First-principles data

HSE06 with spin-orbit coupling where it matters, averaged at 300 K, over all directions predicts that monoclinic SnHgAg2Te2Se2 [C2] (carriers: holes) has a mean hole mass in HSE06 of 0.43 mₑ.
HSE06 with spin-orbit coupling where it matters, averaged at 300 K, over all directions predicts that tetragonal InZn2AgTe4 [I-42m] has a mean hole mass in HSE06 of 0.44 mₑ.
HSE06 with spin-orbit coupling where it matters, averaged at 300 K, over all directions predicts that Cu2BeGeTe4 [I-4] has a mean hole mass in HSE06 of 0.37 mₑ.
HSE06 with spin-orbit coupling where it matters, averaged at 300 K, over all directions predicts that kesterite Ag2ZnGeS4 [I-4] has a mean hole mass in HSE06 of 1.10 mₑ.
HSE06 with spin-orbit coupling where it matters, averaged at 300 K, over all directions predicts that CuGa2AsS2 [I-4m2] has a mean hole mass in HSE06 of 0.65 mₑ.
HSE06 with spin-orbit coupling where it matters, averaged at 300 K, over all directions gives orthorhombic BeHg2Te3 [Cmc21] a mean hole mass in HSE06 of 0.34 mₑ.
HSE06 with spin-orbit coupling where it matters, averaged at 300 K, over all directions gives cubic RhSbS [P213] a mean hole mass in HSE06 of 0.39 mₑ.
HSE06 with spin-orbit coupling where it matters, averaged at 300 K, over all directions gives rock-salt calcium polonide a mean hole mass in HSE06 of 0.35 mₑ.
HSE06 with spin-orbit coupling where it matters, averaged at 300 K, over all directions predicts that YZnAsO [P4/nmm] has a mean hole mass in HSE06 of 0.44 mₑ.
HSE06 with spin-orbit coupling where it matters, averaged at 300 K, over all directions predicts that tetragonal InCu2BTe4 [I-4] has a mean hole mass in HSE06 of 0.41 mₑ.
HSE06 with spin-orbit coupling where it matters, averaged at 300 K, over all directions predicts that spinel tin(IV) nitride has a mean hole mass in HSE06 of 2.11 mₑ.
HSE06 with spin-orbit coupling where it matters, averaged at 300 K, over all directions gives orthorhombic Cu2BaSe2 a mean hole mass in HSE06 of 0.56 mₑ.
HSE06 with spin-orbit coupling where it matters, averaged at 300 K, over all directions gives orthorhombic calcium diazide [Fddd] a mean hole mass in HSE06 of 4.39 mₑ.
HSE06 with spin-orbit coupling where it matters, averaged at 300 K, over all directions gives orthorhombic CdAsP [Pna21] (carriers: holes) a mean hole mass in HSE06 of 0.76 mₑ.
HSE06 with spin-orbit coupling where it matters, averaged at 300 K, over all directions predicts that tetragonal MgTl2SiSe4 [I-42m] has a mean hole mass in HSE06 of 0.57 mₑ.
HSE06 with spin-orbit coupling where it matters, averaged at 300 K, over all directions predicts that orthorhombic MgGeN2 [Pna21] has a mean hole mass in HSE06 of 1.04 mₑ.
HSE06 with spin-orbit coupling where it matters, averaged at 300 K, over all directions gives triclinic AlIn3Cu4Se8 [P1] a mean hole mass in HSE06 of 0.78 mₑ.
HSE06 with spin-orbit coupling where it matters, averaged at 300 K, over all directions predicts that SrAl2Te4 [I422] has a mean hole mass in HSE06 of 0.53 mₑ.
HSE06 with spin-orbit coupling where it matters, averaged at 300 K, over all directions gives tetragonal In2Zn5Te8 [I-4m2] a mean hole mass in HSE06 of 0.56 mₑ.
HSE06 with spin-orbit coupling where it matters, averaged at 300 K, over all directions gives tetragonal ordered In0.5Al0.5Sb [P-4m2] a mean hole mass in HSE06 of 0.30 mₑ.
HSE06 with spin-orbit coupling where it matters, averaged at 300 K, over all directions predicts that rhombohedral AlCdSbSe [R3m] has a mean hole mass in HSE06 of 0.28 mₑ.
HSE06 with spin-orbit coupling where it matters, averaged at 300 K, over all directions predicts that orthorhombic CuLuSrS3 [Cmcm] has a mean hole mass in HSE06 of 0.95 mₑ.
HSE06 with spin-orbit coupling where it matters, averaged at 300 K, over all directions gives trigonal HfZnN2 [P3m1] a mean hole mass in HSE06 of 0.59 mₑ.
HSE06 with spin-orbit coupling where it matters, averaged at 300 K, over all directions predicts that monoclinic Al2Cu2Te3Se [C2] has a mean hole mass in HSE06 of 0.54 mₑ.